First-principles data

Formula & Symmetry & Case & Method & Remark & Conduction-band effective mass [m₀] \\
\hline
Sn3S4Se2 & R3 & sheet, 2 layers & rVV10 & - & 0.38 \\
GaAl2AsSb2 & I-4m2 & - & TASK & - & 0.14 \\
HfZrS3Se & C2/m & sheet, 3 layers & HSEsol & - & 0.38 \\
tetragonal SnGeSe₄ & P4̄2c & - & PBEsol & - & 0.11 \\
tetragonal W₂AgLaO₈ & I4̄ & - & LDA & - & 1.21 \\
monoclinic MgSbSe₂Br & C2/m & - & LAK & doubtful & 0.38 \\
MgTeMoO6 & P21212 & - & EV93 & doubtful & 1.75 \\
orthorhombic In₂MgTe₄ & Ama2 & - & MGGAC & - & 0.21 \\
monoclinic Ga₂AlInP₃Sb & Pm & - & GAM & - & 0.12 \\
rhombohedral VLiSe₂ & R3m & - & PBEsol & - & 0.91 \\
tetragonal TiK₂BrCl₅ & I4mm & - & PBEsol & doubtful & 2.03 \\
K2CdSnS4 & C2 & - & r2SCAN & - & 0.38 \\
monoclinic HfBaAs₂O₈ & C2/m & - & PBEsol & doubtful & 0.50 \\
monoclinic Nb₂Ta₂Li₃CsS₁₂ & C2/m & - & r2SCAN & doubtful: the gap is so narrow that the bands may be inverted & 0.11 \\
monoclinic Mg₂SeIBr & C2/m & - & LDA & doubtful & 0.38 \\
tetragonal ThNAt & P4/nmm & sheet, 1-layer & r²SCAN+D3(BJ) & - & 0.56 \\